{"compound": "CsBaBiThO6", "space_group": "F-43m", "system": "substrate: MgO(001)", "method": "DFT-r2SCAN", "ε_misfit on MgO(001) (best simple lattice match) [%]": 4.7, "strain ε of the best symmetry-retaining coincidence lattice with MgO(001) [%]": 4.7, "ε_misfit for the best simple lattice match to MgO(001) without symmetry breaking [%]": 4.7, "smallest commensurate supercell area on MgO(001) with strain ≤ 2% [Å²]": 80}